Computed values

Task: estimate the HSE06 on r2SCAN geometries result for an O atom (bonded to 2 In and 1 Zn; 3.39 Å from the defect) (the lower in coupling of 2 such) at an O vacancy (charge +2; the missing O was bonded to 4 In; nearest metals In at 2.1 Å, In at 2.2 Å, In at 2.6 Å, In at 2.9 Å and In at 3.5 Å) in amorphous In-Ga-Zn-O (In:Ga:Zn = 2:1:1) (remark: such values missed their lab check; a learned potential made the glass).
Answer: ¹⁷O quadrupolar coupling constant C_Q 3.40 MHz

Q: What does r2SCAN give for an O atom (bonded to 1 In, 1 Ga and 1 Zn; 2.73 Å from the defect) at an O vacancy holding one H (charge +1; as H on metal; the missing O was bonded to 3 In and 1 Ga; nearest metals Ga at 1.9 Å, In at 2.2 Å, In at 2.4 Å, In at 2.6 Å and Zn at 3.3 Å) in underdense amorphous InGaZnO4 of density 5.53 g/cm³ (remark: such values missed their lab check; a learned potential made the glass; includes a lasting rearrangement of the glass)?
A: The ¹⁷O quadrupolar coupling constant C_Q is 5.16 MHz and the asymmetry parameter of the nuclear quadrupole interaction is 0.49.

Task: estimate the HSE06 on r2SCAN geometries result for an O atom (neighbours Zn at 1.94 Å (which has 4 O), Zn at 2.02 Å (4 O), In at 2.05 Å (5 O); 2.37 Å from the defect) at interstitial H (charge -1; as H on metal; nearest metals Zn at 1.6 Å, Zn at 1.9 Å, Zn at 2.1 Å, Zn at 2.3 Å and Zn at 3.0 Å) in amorphous In-Ga-Zn-O (In:Ga:Zn = 2:1:3) (remark: such values missed their lab check; a learned potential made the glass; usually not the lowest form at this charge).
Answer: ¹⁷O quadrupolar coupling constant C_Q 3.94 MHz and asymmetry parameter of the nuclear quadrupole interaction 0.18

Task: estimate the HSE06 on r2SCAN geometries result for an O atom (bonded to 1 Ga and 2 Zn; 2.86 Å from the defect) at an O vacancy holding one H (charge +1; as H on metal; the missing O was bonded to 1 In and 3 Zn; nearest metals Zn at 1.8 Å, In at 2.1 Å, Zn at 2.3 Å, Zn at 2.5 Å and Zn at 3.6 Å) in amorphous In-Ga-Zn oxide (In:Ga:Zn = 1:1:2) (remark: such values missed their lab check; a learned potential made the glass).
Answer: ¹⁷O quadrupolar coupling constant C_Q 5.47 MHz

Task: estimate the LAK on r2SCAN geometries result for an O atom (bonded to 3 In and 1 Ga; 2.40 Å from the defect) at interstitial H (charge -1; as H on metal; nearest metals In at 1.9 Å, In at 2.0 Å, In at 2.4 Å, Ga at 2.7 Å and Ga at 3.2 Å) in amorphous In-Ga oxide (In:Ga = 2:1) (remark: such values missed their lab check; a learned potential made the glass; usually not the lowest form at this charge).
Answer: ¹⁷O quadrupolar coupling constant C_Q -1.98 MHz

Task: estimate the HSE06 on r2SCAN geometries result for an O atom (bonded to 3 Ga at 1.91 to 1.95 Å) in amorphous Ga2O3 (a-Ga2O3) (defect-free, melt-quenched sample 3) (remark: such values missed their lab check; a learned potential made the glass; the sign means little, as η is near 1).
Answer: ¹⁷O quadrupolar coupling constant C_Q 4.16 MHz

Q: What does HSE06 on r2SCAN geometries give for an O atom (bonded to 4 In; 3.48 Å from the defect) at an O vacancy (charge +2; the missing O was bonded to 2 In and 2 Ga; nearest metals In at 2.2 Å, Ga at 2.4 Å, In at 2.5 Å, Ga at 2.6 Å and Ga at 3.4 Å) in In-Ga-O in the amorphous phase (In:Ga at. ratio 3:1) (remark: such values missed their lab check; a learned potential made the glass; includes a lasting rearrangement of the glass)?
A: The ¹⁷O quadrupolar coupling constant C_Q is -1.93 MHz.

Task: estimate the r2SCAN result for an O atom (bonded to 2 In and 2 Zn; 3.14 Å from the defect) at interstitial H (charge +1; as a hydroxyl; nearest metals In at 2.4 Å, In at 2.6 Å, In at 2.8 Å, In at 2.9 Å and In at 3.4 Å) in amorphous In-Ga-Zn oxide (In:Ga:Zn = 3:1:2) (remark: such values missed their lab check; a learned potential made the glass).
Answer: ¹⁷O quadrupolar coupling constant C_Q -2.67 MHz and asymmetry parameter of the nuclear quadrupole interaction 0.15

Q: What does HSE06 on r2SCAN geometries give for an O atom (neighbours Zn at 1.96 Å (which has 4 O), Zn at 2.02 Å (4 O), In at 2.09 Å (4 O), Zn at 2.10 Å (4 O); 2.3 Å from the defect) at an O vacancy (charge 0; the missing O was bonded to 2 In and 2 Zn; nearest metals Zn at 2.1 Å, In at 2.3 Å, Zn at 2.3 Å, In at 2.5 Å and Zn at 2.9 Å) in amorphous In-Ga-Zn-O (In:Ga:Zn = 5:1:6) (remark: such values missed their lab check; a learned potential made the glass; it may ionize in a larger cell)?
A: The ¹⁷O quadrupolar coupling constant C_Q is -2.40 MHz and the asymmetry parameter of the nuclear quadrupole interaction is 0.38.

Task: estimate the r2SCAN result for an O atom (bonded to 3 In and 1 Ga; 2.54 Å from the defect) at an O vacancy holding one H (charge +1; as H on metal; the missing O was bonded to 1 In and 3 Ga; nearest metals Ga at 1.8 Å, In at 2.0 Å, Ga at 2.5 Å, Ga at 2.7 Å and Ga at 3.0 Å) in In-Ga-O in the amorphous phase (In:Ga at. ratio 1:1) (remark: such values missed their lab check; a learned potential made the glass).
Answer: ¹⁷O quadrupolar coupling constant C_Q -2.59 MHz and asymmetry parameter of the nuclear quadrupole interaction 0.24

Q: What does LAK on r2SCAN geometries give for an O atom (bonded to 3 Ga; 2.96 Å from the defect) at an O vacancy holding two H (charge +2; as one H on metal and a hydroxyl; the missing O was bonded to 3 Ga; nearest metals Ga at 1.8 Å, Ga at 1.9 Å, Ga at 2.2 Å, Ga at 3.4 Å and Ga at 3.7 Å) in amorphous Ga-Zn oxide (Ga:Zn = 5:1) (remark: such values missed their lab check; a learned potential made the glass)?
A: The ¹⁷O quadrupolar coupling constant C_Q is 3.85 MHz.

Q: What does HSE06 on r2SCAN geometries give for an O atom (bonded to 1 In, 1 Ga and 2 Zn; 3.48 Å from the defect) at an O vacancy holding one H (charge -1; as H on metal; the missing O was bonded to 2 In, 1 Ga and 1 Zn; nearest metals In at 2.0 Å, Zn at 2.0 Å, Ga at 2.5 Å, In at 2.6 Å and Zn at 3.1 Å) in amorphous In-Ga-Zn-O (In:Ga:Zn = 1:3:6) (remark: such values missed their lab check; a learned potential made the glass; the structure isn't a minimum in HSE06; metals trap two of the electrons, and in HSE06 such forms are almost never as stable as charge +1; includes a lasting rearrangement of the glass; the sign means little, as η is near 1)?
A: The ¹⁷O quadrupolar coupling constant C_Q is 1.45 MHz.